Simulation summary

With r2SCAN-D4//ωB97X-D3(BJ), we obtain for the gas-phase dissociative ionization e⁻ + YCl2(OMe) → YCl2 + OCH3⁺ (rearranged) + 2 e⁻ (remark: not checked against measurements) a thermochemical threshold E$_{th}$(0 K) of 12.30 eV. With r2SCAN+rVV10, we obtain for polar o-ZrO$_2$ with 6.25% of the cations replaced by Y and 1.56% of the O sites left vacant as compensation (epitaxial constraint: polar phase (111), biaxial strain -1%, orientation of lowest energy for this phase, 1 SQS, Zr$_{30}$Y$_2$O$_{63}$) a mean Bader charge on Y atoms of 2.23 e, a mean Bader charge on Zr atoms of 2.69 e and a mean Bader charge on O atoms of -1.35 e.